Simulation summary

Formula	Symmetry	System	Theory	Remark	Surface energy γ [J/m^2]
AgCu16Hg8Si7Te24S8	Cm	(11-2)-oriented surface	r2SCAN+rVV10	-	0.48
K3CuS2	R-3c	(11-20)-oriented surface	r2SCAN	-	0.26
Y16TaMo15O48	P-1	(121)-oriented surface	r2SCAN+U	may be polar	1.45
LiRh3Zn4	I4/mmm	(101)-oriented surface	r2SCAN	-	1.64